Simulation summary

La-doped m-Hf0.25Zr0.75O2 (P21/c), 6.25 cat% La, with 1.56% compensating O vacancies, fully relaxed, single Zr23Hf7La2O63 SQS
functional: r2SCAN
remark: not checked against measurements
average high-frequency dielectric constant ε_∞: 4.76